[r²SCAN] Zn3Pd4Ti2 (space group C2/m): D(E_F) = 0.44 per eV per atom
[r²SCAN] GaIrRhTi (space group F-43m): D(E_F) = 0.44 per eV per atom